With DFT (PBEsol), we obtain for a Sc2NS(11-20) slab (space group #194) (5.0 Å film) a specific surface energy of 1.8 J/m².
With r2SCAN meta-GGA, we obtain for an AuIn2SnBi(11-20) slab (space group #156) (9.0 Å film) a specific surface energy of 0.5 J/m².
With HSEsol, we obtain for the (100) surface of Pt4Cu5Al (space group P-1) (8.4 Å film) (remark: doubtful: it includes the strain energy of another functional's geometry) a specific surface energy of 2.0 J/m².
Calculations on a ZrIrSi(100) slab (space group #62) (13.0 Å film) with HISS+SOC (remark: doubtful: it includes the strain energy of another functional's geometry) yield a specific surface energy of 2.8 J/m².
Calculations on a RhCo2NiAl4(10-10) slab (space group #166) (4.7 Å film) with DFT (PBEsol) (remark: doubtful) yield a specific surface energy of 2.4 J/m².
With MACE-MPA-0 (machine-learned potential), we obtain for the (110) surface of Ba5Ca (space group Amm2) (9.1 Å film) (remark: doubtful: the cells may differ in a second way, such as a distortion that only some of them made, so their differences needn't come from the stated change) a specific surface energy of 0.3 J/m².
Calculations on a CdHg4S2Se3(100) slab (space group #44) (6.4 Å film) with DFT (PBEsol) yield a specific surface energy of 0.3 J/m².
With r2SCAN+rVV10, we obtain for a (100) slab of disilicon carbide (Si2C) (space group #119) (4.9 Å film) a specific surface energy of 2.0 J/m².
Calculations on a Cs2IrCl4Br2(100) slab (space group #139) (7.4 Å film) with N12 (remark: doubtful: it includes the strain energy of another functional's geometry) yield a specific surface energy of 0.1 J/m².
With BLYP, we obtain for a Sc3Pd2Al3Si(10-10) slab (space group #189) (12.2 Å film) (remark: doubtful: it includes the strain energy of another functional's geometry) a specific surface energy of 1.1 J/m².
With AM05, we obtain for the (100) surface of PdAuAg4 (space group C2/m) (17.0 Å film) (remark: doubtful: it includes the strain energy of another functional's geometry) a specific surface energy of 1.3 J/m².
With DFT (PBEsol), we obtain for an In2Al(001) slab (space group #15) (11.1 Å film) a specific surface energy of 0.6 J/m².
Calculations on a TaMnCo2(110) slab (space group #225) (6.2 Å film) with r2SCAN+rVV10 yield a specific surface energy of 3.1 J/m².
With HSE06 hybrid DFT, we obtain for a (100) slab of lead iron tantalate (Pb2FeTaO6) (space group #87) (5.6 Å film) (remark: not the ground state) a specific surface energy of 0.3 J/m².
With DFT (PBEsol), we obtain for a Ti4Ir3(10-10) slab (space group #176) (12.9 Å film) a specific surface energy of 2.5 J/m².
Calculations on a Nb6MoCr(100) slab (space group #139) (6.8 Å film) with r2SCAN meta-GGA (remark: doubtful: the cells may be in different spin or electronic states, so their differences needn't come from the stated change) yield a specific surface energy of 2.3 J/m².